Calculated properties

Na4CaP2 in R-3m by r2SCAN meta-GGA => volume 22.4 A^3/atom
C13H13ClN4O7 in P-1 by r2SCAN+rVV10 => volume 9.7 A^3/atom
CaMn(SeO4)2 in R-3 by r2SCAN+U => volume 12.6 A^3/atom
ThRh2Ga in P63/mmc by r2SCAN meta-GGA => volume 18.8 A^3/atom